Simulation summary

We ran DFT-r2SCAN on Bi at infinite dilution in HfAl4C4 in P-3m1 (remark: it replaces Al) and found that its heat of solution at saturation is 3.80 eV and its change of volume is 11.2 Å³ per solute atom.
When the (10-2) surface of CuNb3O8 in P21/c (outermost layer O, subsurface CuO, from the bulk band edges) is calculated with DFT-r2SCAN, the electron affinity is 5.59 eV.
When Si on Sb's site in SbO(AsO4) in P212121 is calculated with r²SCAN with HSE06 band edges, the transition level above valence band (+1/0) is 0.96 eV, the transition level below conduction band (+1/0) is 3.01 eV, the transition level above valence band (0/-1) is 1.79 eV and the transition level below conduction band (0/-1) is 2.17 eV.
We ran r²SCAN with HSE06 band edges on a Li self-interstitial (Li_i) in LiSi2N3 in Cmc21 (growth conditions most conducive to defect formation) (remark: further charges may be stable) and found that its formation energy with Fermi level in mid gap is 1.54 eV.
We ran DFT-r2SCAN on the (10-10) surface of GdAgGe in P-62m (ending in Ag over Ge and, on the other side, ending in GdAgGe over Ag) and found that its mean surface energy is 1.37 J/m² and its mean tensile surface stress averaged over directions is 0.8 N/m.
When a Ca–N defect pair (Ca_Hf–N_O) in monoclinic HfO2 in P21/c is calculated with DFT-r2SCAN, the metastable transition level above valence band (0/-1) is 1.76 eV and the metastable transition level above valence band (-1/-2) is 1.43 eV.
When the (111) surface of AlNbO4 in P2/c (outermost layer O, subsurface O and O, from the bulk band edges) is calculated with DFT-r2SCAN, the electron affinity is 3.96 eV.
We ran r²SCAN with HSE06 band edges on a substitutional Si impurity at the Ga site (Si_Ga) in CuAu-ordered Ga2AsP in P-4m2 (growth conditions most conducive to defect formation) and found that its formation energy with Fermi level at valence band top (charge +1) is -0.53 eV, its formation energy with Fermi level at valence band top (charge 0) is 1.33 eV and its formation energy with Fermi level at valence band top (charge -1) is 3.40 eV.
We ran r²SCAN with HSE06 band edges on a substitutional B impurity at the C site (B_C) in SiC in P63mc (2a site at x = 0, y = 0, z = 0.17, growth conditions giving the lowest defect formation energy) and found that its formation energy with Fermi level at valence band top (charge +1) is 1.43 eV, its formation energy with Fermi level at valence band top (charge 0) is 1.90 eV and its formation energy with Fermi level at valence band top (charge -1) is 2.92 eV.
When a N antisite on the O site (N_O) in Ge2ON2 in Cmc21 is calculated with r²SCAN with HSE06 band edges, the zero phonon line (electron capture at charge 0) is 2.27 eV, the relaxation energy (electron capture at charge 0) is 1.02 eV, the mean phonon energy (electron capture at charge 0) is 58 meV, the lower bound on the Huang Rhys factor (electron capture at charge 0) is 17.6, the classical barrier to nonradiative capture (electron capture at charge 0) is 0.38 eV and the emission peak if radiative (electron capture at charge 0) is 1.25 eV.
We ran DFT-r2SCAN on the (010) surface of SrLa2IrO6 in P21/c (ending in O over O and LaO) and found that its moment within spheres of topmost atoms (Ir) is 0.46 μB.
When the (10-10) surface of MnBe2 in P63/mmc (outermost layer half a layer of Be, subsurface 2 Be and Mn2Be) is calculated with DFT-r2SCAN, the moment within spheres of topmost atoms (Mn) is 3.46 μB.
We ran DFT-HSE06 on the (112) surface of Ge5Si11 in Cm (outermost layer Ge2Si6, subsurface Ge3Si5, from the bulk band edges) and found that its electron affinity is 4.21 eV.
We ran DFT-r2SCAN on a random substitutional alloy of La0.25Gd1.75Sn2O7 in Fd-3m and found that its mixing energy is 0.7 meV/atom, its interaction parameter is 0.036 eV per shared site, its net spin moment is 0.00 μB/atom, its density is 7.55 g/cm³ and its volume above Vegard's law is 0.0 %.
We ran r²SCAN+rVV10 with HSE06 band edges on a vacancy on the Se sublattice (V_Se) in δ-GaSe in P63mc (Wyckoff position 2b at (1/3, 2/3, 0.61)) and found that its emission width at 300 K (hole capture at charge -1) is 0.34 eV.
When a substitutional O impurity at the P site (O_P) in Mg2SnSiP4 in I-4 is calculated with r²SCAN with HSE06 band edges, the unpaired electrons (charge +1) is 0.00, the unpaired electrons (charge 0) is 1 and the unpaired electrons (charge -1) is 0.00.
When the (102) surface of HgCd3Te4 in I-42m (ending in HgCd3Te4 over HgCd3Te4, from the bulk band edges) is calculated with r²SCAN+rVV10, the electron affinity is 4.65 eV.
When a pair of O_P and P_O antisite defects in alphaII-VO(PO4) (charge: 0) is calculated with r²SCAN+rVV10 (remark: ends as another defect, in which an exchanged atom lies far from the site that it was given), the energy to exchange two nearby atoms is 7.96 eV.
When a substitutional Si impurity at the Ga site (Si_Ga) in CuPt-ordered GaAlAs2 in R3m (growth conditions most conducive to defect formation) is calculated with r²SCAN with HSE06 band edges, the formation energy with Fermi level in mid gap is 0.35 eV.
We ran DD-RSH-CAM on a Ca antisite on the Zr site (Ca_Zr) in Ca2Zr3O8 in C2/m (2a site at (0, 0, 0)) and found that its transition level above valence band (0/-2) is 2.49 eV and its transition level below conduction band (0/-2) is 4.53 eV.
When the (10-1) surface of BiSbTe3 in P21/m (ending in Te over Te and Sb) is calculated with r²SCAN+rVV10, the tensile surface stress averaged over directions is 0.0 N/m.
We ran DFT-r2SCAN on the Ca–vacancy pair moving on the Al sublattice in corundum Al2O3 (4- charge state) (remark: 2 of the search's elastic bands or relaxations gave no result, which could hide a lower path; The guest and the vacancy have formal charges of one sign, so they may repel, and be kept together only by the definition; this method missed its lab check) and found that its migration barrier (within the (0 0 1) plane) is 2.55 eV.
We ran DFT-r2SCAN on the (11-2) surface of Y6P2TeSe3 in C2/m (outermost layer Y6P2TeSe3, subsurface Y6P2TeSe3) and found that its outer atoms move out from slab middle (P) is 0.01 Å and its outer atoms move out from slab middle (Te) is 0.42 Å.
When a Cu antisite on the Ga site (Cu_Ga) in CuGa2AsS2 in I-4m2 (growth conditions most conducive to defect formation) is calculated with r²SCAN with HSE06 band edges (remark: further charges may be stable), the formation energy with Fermi level at valence band top (charge -2) is 2.14 eV.
When a dilute Si solute in NbS in P-6m2 is calculated with DFT-r2SCAN (remark: it replaces S; with a chemical potential of -2.21 eV for the replaced atom), the heat of solution from its element is -1.52 eV.
We ran r²SCAN+rVV10 on a neutral vacancy on the Te sublattice (V_Te) in monoclinic Cr3Te4 (Wyckoff 4i, x = 0.12, y = 0, z = 0.45, tellurium-rich growth) and found that its unrelaxed formation energy is 2.37 eV and its change of net moment is 2 μB.
When the (011) surface of C12H12CdO6 in C2221 (outermost layer H, subsurface HO, from the bulk band edges) is calculated with r²SCAN+rVV10, the electron affinity is 3.25 eV.
We ran r²SCAN with HSE06 band edges on a substitutional Sn impurity at the Bi site (Sn_Bi) in Sr2BiScO6 in P21/c and found that its zero phonon line (electron capture at charge 0) is 2.71 eV, its relaxation energy (electron capture at charge 0) is 0.95 eV, its mean phonon energy (electron capture at charge 0) is 52 meV, its lower bound on the Huang Rhys factor (electron capture at charge 0) is 18.3, its classical barrier to nonradiative capture (electron capture at charge 0) is 0.81 eV and its emission peak if radiative (electron capture at charge 0) is 1.75 eV.
When the (001) surface of BaPdSi3 in I4mm (outermost layer half a layer of Ba, subsurface Pd) is calculated with DFT-r2SCAN, the work function is 1.55 eV.
When a substitutional N impurity at the O site (N_O) in Sr2ZrO4 in Pbam (Wyckoff site 4g, x = 0.21, y = 0.05, z = 0, growth conditions minimizing the defect's E_form) is calculated with r²SCAN with HSE06 band edges (remark: further charges may be stable), the formation energy with Fermi level at valence band top (charge +3) is -2.25 eV, the formation energy with Fermi level at valence band top (charge +2) is -1.26 eV, the formation energy with Fermi level at valence band top (charge +1) is 0.30 eV, the formation energy with Fermi level at valence band top (charge 0) is 1.72 eV and the formation energy with Fermi level at valence band top (charge -1) is 3.73 eV.
When the (001) surface of SrBi2B4O10 in P-1 (outermost layer O, subsurface O and BiO, from the bulk band edges) is calculated with DFT-r2SCAN, the ionization potential is 6.06 eV.
When a C–Sc defect pair (C_N–Sc_Al) in wurtzite AlN is calculated with DFT-r2SCAN, the metastable transition level above valence band (+3/+2) is -0.05 eV, the metastable transition level above valence band (+2/+1) is -0.45 eV and the metastable transition level above valence band (+1/0) is 0.03 eV.